formula  space group  method  result
Ag1 O8 Pa1 V2  P-3m1  r2SCAN+SOC  valence spin splitting 0.00 meV; valence spin splitting coefficient α 0.00 eV Å; conduction spin splitting 0.00 meV; conduction spin splitting coefficient α 0.00 eV Å
At4 Li1 Sb1  C2/m  r2SCAN+SOC  valence spin splitting 0.00 meV; valence spin splitting coefficient α 0.00 eV Å; conduction spin splitting 0.00 meV; conduction spin splitting coefficient α 0.00 eV Å
C13H10O4S2  P21/m  r2SCAN+SOC  valence spin splitting 0.00 meV; valence spin splitting coefficient α 0.00 eV Å; conduction spin splitting 0.00 meV; conduction spin splitting coefficient α 0.00 eV Å
C10H9NO6  P-1  r2SCAN+SOC  valence spin splitting 0.00 meV; valence spin splitting coefficient α 0.00 eV Å; conduction spin splitting 0.00 meV; conduction spin splitting coefficient α 0.00 eV Å
Cl8 Li2 Pb1 Ti1  P-1  r2SCAN+SOC  valence spin splitting 0.00 meV; valence spin splitting coefficient α 0.00 eV Å; conduction spin splitting 0.00 meV; conduction spin splitting coefficient α 0.00 eV Å
Ba2YAuO6  Fm-3m  r2SCAN+SOC  valence spin splitting 0.00 meV; valence spin splitting coefficient α 0.00 eV Å; conduction spin splitting 0.00 meV; conduction spin splitting coefficient α 0.00 eV Å
CaGeS2  Pmc21  r2SCAN+SOC  valence spin splitting 6 meV; conduction spin splitting 0.00 meV; conduction spin splitting coefficient α 0.23 eV Å
K3 Li1 O6 Pd2  C2/m  r2SCAN+SOC  valence spin splitting 0.00 meV; valence spin splitting coefficient α 0.00 eV Å; conduction spin splitting 0.00 meV; conduction spin splitting coefficient α 0.00 eV Å
Bi2 Ca2 Mg1  Cmc21  r2SCAN+SOC  valence spin splitting 18 meV; valence spin splitting coefficient α 0.82 eV Å; conduction spin splitting 0.00 meV; conduction spin splitting coefficient α 0.18 eV Å
La2 O4  Amm2  r2SCAN+SOC  valence spin splitting 0.00 meV; conduction spin splitting 2 meV; conduction spin splitting coefficient α 0.08 eV Å
Na5AtBr4  C2/m  r2SCAN+SOC  valence spin splitting 0.00 meV; valence spin splitting coefficient α 0.00 eV Å; conduction spin splitting 0.00 meV; conduction spin splitting coefficient α 0.00 eV Å
C16H18Cu4I4N6  P-1  r2SCAN+SOC  valence spin splitting 0.00 meV; valence spin splitting coefficient α 0.00 eV Å; conduction spin splitting 0.00 meV; conduction spin splitting coefficient α 0.00 eV Å